Computed values

HSE06@PBE gives zinc-blende AlP a computed energy gap of 2.4 eV. As measured, it has a band gap of 2.45 eV (300 K, indirect). hybrid DFT (HSE06) predicts that Pb8SeS3Te4 in I4/mmm has a computed energy gap of 0.5 eV.